- Nb2S3Se, two-dimensional structure, in-plane strain: +2.4%, biaxial: DFT-PBEsol near-Fermi-level density of states (DOS, window half-width ≈ 0.2 eV) 0.844 states/eV per atom, strain energy 14.50 meV atom⁻¹, mean normal membrane stress (tension positive) 3.103 N/m
- EuCo2As2 in #139: PW91 (remark: doubtful) near-Fermi-level density of states (DOS, window half-width ≈ 0.2 eV) 0.928 states/eV per atom, spin polarization near the Fermi level 42.43 %
- Li3Pb in Fm-3m: DFT-PBE near-Fermi-level density of states (DOS, window half-width ≈ 0.2 eV) 0.329 states/eV per atom, average Fermi velocity 8.206 10⁵ m/s, Hill shear modulus 16.81 GPa, VRH Young's modulus 41.58 GPa, C11 34.59 GPa, C12 22.16 GPa
- Co3NiSi4 in #146: DFT-PBEsol near-Fermi-level density of states (DOS, window half-width ≈ 0.2 eV) 0.402 states/eV per atom
- CuGaSeTe, two-dimensional structure: revPBE near-Fermi-level density of states (DOS, window half-width ≈ 0.2 eV) 0.587 states/eV per atom
- In2GaN2Sb in #156: DFT-PBE near-Fermi-level density of states (DOS, window half-width ≈ 0.2 eV) 0.209 states/eV per atom
- MnNi4Co5 in #156, ε_[1-100] = +3%, uniaxial: DFT-PBEsol near-Fermi-level density of states (DOS, window half-width ≈ 0.2 eV) 1.256 states/eV per atom, spin polarization near the Fermi level -46.36 %, maximum site-projected spin moment 1.729 μ_B, strain energy 8.363 meV atom⁻¹, stress along the uniaxial loading direction (positive for tension) 8.395 GPa
- Ni2Cu in #139, +1% isotropic strain within the (001) plane: DFT-PBEsol near-Fermi-level density of states (DOS, window half-width ≈ 0.2 eV) 1.412 states/eV per atom, average Fermi velocity 2.246 10⁵ m/s, spin polarization near the Fermi level -70.80 %, maximum site-projected spin moment 0.464 μ_B, strain energy 1.282 meV atom⁻¹, average of the two in-plane principal stresses (tension taken as positive) 1.948 GPa
- Zr3Ti3C4 in #156: DFT-PBE (remark: doubtful) near-Fermi-level density of states (DOS, window half-width ≈ 0.2 eV) 0.252 states/eV per atom
- HfTa3C2As2 in #156: DFT (LDA) near-Fermi-level density of states (DOS, window half-width ≈ 0.2 eV) 0.812 states/eV per atom
- Ti4PtZn in #12, with the lattice vectors of Zr4PtZn: DFT (LDA) near-Fermi-level density of states (DOS, window half-width ≈ 0.2 eV) 0.976 states/eV per atom
- Zr2InB in #194, [11-20]–[1-100] shear strain: +1.5%: DFT (LDA) near-Fermi-level density of states (DOS, window half-width ≈ 0.2 eV) 0.736 states/eV per atom, strain energy 0.827 meV atom⁻¹, shear component of the stress tensor 0.910 GPa
- L12 FePd3: WC near-Fermi-level density of states (DOS, window half-width ≈ 0.2 eV) 0.847 states/eV per atom, average Fermi velocity 2.807 10⁵ m/s, spin polarization near the Fermi level -47.29 %, maximum site-projected spin moment 3.286 μ_B; vs expt.: ordered moment = 2.73 μB (Cu3Au type, for Fe, 300 K, neutron diffraction and magnetization)
- Hf2SSe2Te, two-dimensional structure, with the lattice vectors of Pt2SSe2Te: DFT-PBE near-Fermi-level density of states (DOS, window half-width ≈ 0.2 eV) 0.163 states/eV per atom
- WMo in Cmmm, +1% uniaxial strain along [001]: DFT (LDA) near-Fermi-level density of states (DOS, window half-width ≈ 0.2 eV) 0.538 states/eV per atom, average Fermi velocity 8.049 10⁵ m/s
- HfTiSi2 in #26, ε_[010] = -1%, uniaxial: WC near-Fermi-level density of states (DOS, window half-width ≈ 0.2 eV) 0.264 states/eV per atom